Calculated properties

crystalline MoTaC2 on an a-Al2O3 substrate, with 4.5 interfacial O atoms per nm² | r2SCAN (remark: a learned potential made the glass; this method failed its lab check) | effective work function: 4.640 eV
largely disordered TlZn on an a-ZrO2 substrate, with 7 interfacial O atoms per nm² | r2SCAN (remark: a learned potential made the glass; this method failed its lab check) | effective work function: 4.786 eV
largely disordered Pb3Ti on amorphous ZrO2 | r2SCAN (remark: a learned potential made the glass; this method failed its lab check) | effective work function: 3.977 eV
Mn3Pt on an a-ZrO2 substrate | r2SCAN (remark: a learned potential made the glass; this method failed a lab check: effective work function on HfO₂) | effective work function: 4.416 eV
crystalline W3Rh on an a-Al2O3 substrate, with 2 interfacial O atoms per nm² | r2SCAN (remark: a learned potential made the glass; this method failed its lab check) | effective work function: 4.322 eV
Nb on an a-SiO2 substrate | r2SCAN (remark: a learned potential made the glass) | effective work function: 3.968 eV | work function of the parted electrode: 3.790 eV | unrelaxed work of separation: 2.466 J/m²
BeSr on an a-Al2O3 substrate | r2SCAN (remark: a learned potential made the glass; this method failed a lab check: effective work function on HfO₂) | effective work function: 3.217 eV
largely disordered LaTi on an a-ZrO2 substrate, with 7 interfacial O atoms per nm² | r2SCAN (remark: a learned potential made the glass; this method failed its lab check) | effective work function: 3.534 eV
largely disordered ReZr on an a-HfO2 substrate, with 4.5 interfacial O atoms per nm² | r2SCAN (remark: a learned potential made the glass; this method failed its lab check) | effective work function: 3.815 eV
crystalline MoNi on an a-Al2O3 substrate, with 2 interfacial O atoms per nm² | r2SCAN (remark: a learned potential made the glass; this method failed its lab check) | effective work function: 4.459 eV
crystalline Hf3WC4 on an a-HfSiO4 substrate | r2SCAN (remark: a learned potential made the glass; this method failed its lab check) | effective work function: 4.253 eV
crystalline CuMo on amorphous HfO2 with 4.5 O/nm² between them | r2SCAN (remark: a learned potential made the glass; this method failed its lab check) | effective work function: 4.492 eV
largely disordered SrTa on an a-Al2O3 substrate | r2SCAN (remark: a learned potential made the glass; this method failed its lab check) | effective work function: 3.054 eV
CaZr on an a-ZrO2 substrate | r2SCAN (remark: a learned potential made the glass; this method failed a lab check: effective work function on HfO₂) | effective work function: 3.590 eV
crystalline Ti3ZrC4 on an a-HfO2 substrate | r2SCAN (remark: a learned potential made the glass; this method failed its lab check) | effective work function: 4.548 eV
Ir3Os on an a-ZrO2 substrate | r2SCAN (remark: a learned potential made the glass; this method failed a lab check: effective work function on HfO₂) | effective work function: 4.792 eV